Simulation summary

harmonic transition-state theory on r²SCAN+rVV10//rev-vdW-DF2 run on loss of one Cl atom from adsorbed CH₃Cl to the Co/Si-terminated CoSi₂(110) surface, leaving CH₃* and Cl* (remark: the same calculation in rev-vdW-DF2 missed its lab check on barriers) finished: log10(k_1/s⁻¹), forward step, T = 200 °C = 3.1, log10(k_1/s⁻¹), forward step, T = 300 °C = 4.9, log10(k_1/s⁻¹), forward step, T = 400 °C = 6.1, log₁₀(k_−1/s⁻¹), reverse step, per site with θ = 1 for each reacting adsorbate, T = 300 °C = -7.2, log10 of the reaction probability per incident gas molecule at 300 °C = -5.3
r²SCAN run on wurtzite GaN (P6₃mc), Ga_N defect, μ_tot(q = +2) = 2 μB, μ_tot(q = +1) = 3 μB finished: total mass-weighted distortion ΔQ (+2/+1) = 2.26 amu^½ Å, ΔR_max between charge states +2 and +1 = 0.21 Å
r²SCAN run on Si₃N₄/Al(111) interface with fcc Al and a thin melt-quenched Si₃N₄ layer, overlayer of 51 atoms/nm², configurational average (n = 2), 111 Å² surface supercell (remark: not checked against measurements; a learned potential made the layer) finished: share of surface-reflected electrons that conserve k∥ = 0.16, fraction of electrons undergoing interband reflection = 0.13
r²SCAN+rVV10 on rescaled r²SCAN geometries run on cubic Al₃Sc (Pm3̄m), V_Al–N complex, N adjacent to 3 Al and 2 Sc, including the cost of creating the Al vacancy, relative to gas-phase N₂ and pure aluminum (remark: not checked against measurements) finished: energy of solution ΔE_sol (ZPE not included) = 0.14 eV, ZPE-corrected solution energy (ZPE from r2SCAN) = 0.16 eV
HSE06+D3(BJ) run on an S vacancy near the interface of amorphous HfO2 on monolayer MoS2, 1.5 Å into the monolayer MoS2 from interface 1, total charge 0, reaction: the S vacancy + H2 → 2 H on its cations (remark: one path at one site in one model; a lower spin state wasn't relaxed; not checked against measurements) finished: transition-state energy relative to the isolated neutral site and gas-phase H₂ = 0.41 eV
DD-RSH-CAM run on monoclinic ordered In₀.₁₂₅Al₀.₈₇₅N (Cm), Be_In defect, ordered phase of the alloy (remark: a lower state may be missing; this method missed its lab check on levels) finished: E_ZPL (electron capture, initial charge 0) = 3.51 eV, Franck–Condon shift for electron capture at charge 0 = 1.24 eV, mean energy of the phonons coupled to electron capture by a center of charge 0 = 65 meV, lower bound on the HR factor for electron capture at charge 0 = 19.0, classical ΔE_b for nonradiative electron capture at charge 0 = 1.04 eV, E_em (radiative e⁻ capture, initial charge 0) = 2.27 eV
r²SCAN+rVV10 run on amorphous Al₂O₃ with 7.2 OH per 100 Å² of surface, reaction Ru(tmm)(CO)3 → Ru(tmm)(CO)2* + CO (Ru(tmm)(CO)3 = tricarbonyl(trimethylenemethane)ruthenium) at a full inhibitor layer of bis(dimethylamino)dimethylsilane (bound by SiMe2(NMe2)2 + H* → SiC4H12N* + C2H7N; 1.8 per nm²), cell footprint 1.11 nm² (remark: not checked against measurements; one patch of a glass that a learned potential made; the slab has a lower form) finished: ΔE_rxn (separated reactants → adsorbed products) = 1.36 eV, overall reaction energy, separated reactants to separated products = 1.56 eV
CCSD(T)//ωB97X-D3(BJ) run on gaseous MgFCl, name: chlorofluoromagnesium (remark: not checked against measurements) finished: IP_ad = 11.47 eV, EA (vertical) = 0.40 eV, adiabatic electron affinity (AEA) = 0.88 eV, negative-ion vertical detachment energy = 1.60 eV
BEEF-vdW on rev-vdW-DF2 geometries run on bare (100)-oriented TiN surface, ordered monolayer of the carboxylic acid C13H26O2 (R-COOH → RCOO* + ½ H2, R = dodecyl), molecular coverage 4.48 nm⁻², 2 per periodic cell (remark: this kind of calculation missed its lab check; such changes were mostly too negative) finished: work function shift ΔΦ on coating = 0.23 eV
LAK + Boltzmann transport with a constant relaxation time run on LaPt4In (F-43m), r2SCAN structure (remark: the same calculation in r2SCAN missed its lab check on Hall coefficients for a constant mean free path; the mean Hall coefficient's sign depends on the scattering that is assumed) finished: 295 K ordinary Hall coeff. (low field, − for electrons, + for holes) = 3.13 ×10⁻¹⁰ m³/C
GGA-PBEsol run on α-cristobalite SiO₂(101) with a single-silanol density of 4.9 nm⁻², band of the O-H stretch of weakly hydrogen-bonded OH bonded to Si (the higher in wavenumber of 2 such; 2 modes per cell) at the reacting site after the step O-H* + HfBr4 → O-HfBr3* + HBr, cell covering 1.6 square nanometres (remark: the product may have lower forms) finished: average bond length for the stretching mode = 0.979 Å
r²SCAN+rVV10//rev-vdW-DF2 run on Langmuir–Hinshelwood step NH₃* + F* → NH₂* + HF* on the Ni-terminated (100) face of δ-Ni₂Si (lattice parameters b < a < c) (remark: the same calculation in rev-vdW-DF2 missed its lab check) finished: E_act vs. separately adsorbed reactants = 1.11 eV
optB86b-vdW on r²SCAN geometries run on WSi2 (I4/mmm), Li migration by the interstitial mechanism (remark: not checked against measurements; may not be converged with the cell's size) finished: solution energy at the highest saddle point, relative to bulk Li = 5.57 eV
rev-vdW-DF2 on r²SCAN+rVV10 geometries run on amorphous phase of Zr₂Al₂O₇, reaction Zr-O + HF → Zr-F + H-O of one molecule with one Zr-O bond, lowest identified by screening such bonds (remark: the same calculation in r2SCAN+rVV10 missed its lab check on reaction energies; a learned potential made the glass; the search is unsure in glasses with a metal) finished: energy of reaction from the separated gas molecule and glass, negative when energetically favored = -1.24 eV
PBE0-D3(BJ) run on gas-phase reaction Hhfac → CF3C(OH)CHCO + CF3, Hhfac: hexafluoroacetylacetone (enol), hfac: hexafluoroacetylacetonate (remark: not checked against measurements) finished: enthalpy of reaction at 298 K = 357.9 kJ/mol, ΔS_reaction (T = 298 K, P = 1 bar) = 213 J/(mol K)
r²SCAN+rVV10 run on OSG (SiCOH) with one methyl group per Si atom (modeled as Si₂₂C₂₂O₃₃H₆₆), reaction Si-O + HBr → Si-Br + H-O of one molecule with one Si-O bond, at one 1.65 Å bond picked for a low product, with the attacked Si bonded to 3 O and 1 C, and the leaving O to 2 Si at an angle of 128° to the bond, at the transition state (remark: the glass is a bond-switching model) finished: Bader charge on Si at the site of attack = 2.95 e, partial charge (Bader) on the leaving O = -1.48 e, Bader charge of the bromine from the molecule = -0.65 e, transferred-H Bader charge = 0.63 e
r²SCAN run on tetragonal (P42/nmc) ZrO2 with La on 12.5% of the cation sites and compensating vacancies on 3.12% of the O sites, with the dopants clustered on neighbouring sites, fully relaxed Zr₂₈La₄O₆₂ supercell (remark: the same calculation in r2SCAN+rVV10 missed its lab check; the tetragonal cell is distorted, and is tetragonal only on average) finished: mean strain-clamped static permittivity, electronic plus ionic = 35.4, smallest principal component of the clamped static dielectric tensor = 25.5, ε_2^S (static, ε_1^S ≤ ε_2^S ≤ ε_3^S, principal values) = 35.1, largest principal static ε_r at constant strain = 45.6
PBEsol on HSE06 geometries run on zinc-blende Si₀.₅Ge₀.₅, nearest-neighbor V_Ge–Fᵢ pair, ordered alloy, -1 charge state, total spin 1, near-Cs symmetry finished: net unpaired spin on all fluorine atoms combined = 0.04 electrons, net unpaired spin on all germanium atoms combined = 1.17 electrons, net unpaired spin on all silicon atoms combined = 0.79 electrons
r²SCAN-D4/SMD//B3LYP-D4 with no outer waters run on substitution of H₂O in [ZrF₂(H₂O)₆]²⁺ by F⁻ to give [ZrF₃(H₂O)₅]⁺ in water (remark: the same calculation in ωB97M-V/SMD missed its lab check; the method's mean absolute error on like measurements is 8.8 log units) finished: log10 of the complex formation constant at 25 °C = 23.0
r²SCAN molecular dynamics run on surface obtained by adding 3.4 HCl units per nm² to clean Si(100) with p(2×2) dimer buckling, recoil ejection of Cl from the surface, topmost Cl, bonded to 1 surface Si atom, initial velocity along the outward normal, 1.18 nm² supercell, T = 0 K (remark: not checked against measurements) finished: outward kinetic energy of escaped chlorine (estimated, 5.032 eV recoil) = 0.10 eV, outward kinetic energy of escaped chlorine (estimated, 6.067 eV recoil) = 1.40 eV
HSE06 on r²SCAN geometries run on amorphous InGaZnO4 of low density (5.53 g/cm³), O atom (bonded to 1 In, 2 Ga and 1 Zn at 1.90 to 2.19 Å), defect-free, quenched sample 2 (remark: such values missed their lab check; a learned potential made the glass) finished: oxygen-17 quadrupolar coupling C_Q = 3.46 MHz
ωB97X-D3(BJ) run on gas-phase protolysis MoH2Cp2 + N2H4 → MoH(NH2NH)Cp2 + H2 finished: molar entropy of the transition structure for elementary step 1 of 2 on the singlet PES relative to the separated reactants (298 K, 1 bar) = -168.0 J/(mol K), zero-point part of the activation enthalpy with respect to the separated reactants in step 1 of the 2-step singlet mechanism = -2.5 kJ/mol
r²SCAN+rVV10 run on isolated Cu(ads) on biaxially strained Ti(0001) (ε = −1.5%, compressive) (remark: this method missed its lab check on metal adatoms) finished: ΔE_ads from the free atom (negative = exothermic) = -3.643 eV
r²SCAN run on C40 NbSi2(0001) / 4 atomic planes of hcp Ru(0001) / C40 NbSi2(0001) junction, bottom-up layer order, 1:3:1 surface-cell ratio, up to 1.6% applied strain, close-packed rows parallel (remark: an idealized interface) finished: interlayer spacing (between the lower NbSi2 and the Ru) = 2.11 Å, d_min(Si–Ru) between the lower NbSi₂ and the Ru layer = 2.37 Å, d_min(Nb–Ru) between the lower NbSi₂ and the Ru layer = 2.67 Å
TASK run on near-interfacial C_i defect in the SiO₂-on-4H-SiC(112̄0) structure, a-SiO₂, distance to interface 1 = 2.2 Å, q = +2: bonds to 1 O + 1 Si, q = -2: bonds to 1 O + 2 Si (remark: one site in one model; one charge is only metastable; includes a wider rearrangement of the stack; the defect moves or rebonds away from this site; the same calculation in HSE06 missed its lab check) finished: E(+2/+1) − E_V in terms of the 4H-SiC valence band edge = -0.84 eV
PBE0-D3(BJ)//ωB97X-D3(BJ) run on gas-phase dissociative ionization e⁻ + GeF4(OMe2) → GeF4⁺ + Me2O + 2 e⁻ (remark: not checked against measurements) finished: 0 K thermochemical limit for the reaction = 14.92 eV
collision-limit rate theory on CCSD(T)//ωB97X-D3(BJ) run on gas-phase ligand exchange between ScBr₃ and BH₃ to form ScHBr₂ and BH₂Br (remark: not checked against measurements; no saddle was found, and the real rate may be far lower; the pair may be trapped as a complex) finished: upper bound on log10(k_∞/cm³ molecule⁻¹ s⁻¹) at 100 °C = -27.2, upper bound on log10(k_∞/cm³ molecule⁻¹ s⁻¹) at 200 °C = -23.0, upper bound on log10(k_∞/cm³ molecule⁻¹ s⁻¹) at 300 °C = -20.3, upper bound on log10(k_∞/cm³ molecule⁻¹ s⁻¹) at 400 °C = -18.3
detailed balance with unit sticking on rev-vdW-DF2 run on cyclo-C(CH₂CH₃)CH₂CH₂CH₂CH/IrAl(110) (Al/Ir termination) (remark: this method missed its lab check on binding energies) finished: log10(k_des/s⁻¹) at 200 °C = 5.5, log10(k_des/s⁻¹) at 300 °C = 7.7, log10(k_des/s⁻¹) at 400 °C = 9.2
r²SCAN run on amorphous mixed oxide of indium, gallium and zinc in the atomic proportions 2:1:1, O atom (bonded to 2 Ga and 1 Zn at 1.84 to 2.01 Å), quenched sample no. 6, free of defects (remark: such values missed their lab check; a learned potential made the glass) finished: oxygen-17 quadrupolar coupling C_Q = 4.65 MHz, electric field gradient asymmetry parameter = 0.86
GGA-PBEsol run on oxygen-deficient Mg-doped rutile TiO₂ (1 Ti-site Mg and 1 O vacancy in 8 f.u.), (101) epilayer commensurately strained on RuO₂, most stable atomic arrangement identified, sp. gr. P1, crystallographic axes of ideal rutile (remark: not checked against measurements; for one orientation of the dopants; undoped rutile TiO2 comes out much too soft; includes local shifts around the defects) finished: mean Ti polar displacement ⟨u_a⟩ = 0.007 Å, average polar displacement of Ti along b = 0.005 Å, average polar shift of Ti in the c direction = 0.092 Å
ωB97M-V/SMD//B3LYP-D4 with no outer waters run on reaction [Mn(H₂O)₆]²⁺ + C₃H₄N₂ ⇌ [Mn(C₃H₄N₂)(H₂O)₅]²⁺ + H₂O in aqueous solution, ligand, in any protonation state: pyrazole (remark: this method missed its lab check; the method's mean absolute error on like measurements is 8.1 log units) finished: log10 of the complex formation constant at 25 °C = 1.3, standard Gibbs energy of reaction (Δ_rG°) at 25 °C = -7.4 kJ/mol
RPBE on rescaled r²SCAN geometries run on hexagonal Os (P6₃/mmc) (remark: not checked against measurements) finished: bulk ballistic conductance per unit area along [12̄10] at 300 K = 1.17 ×10¹⁵ S/m²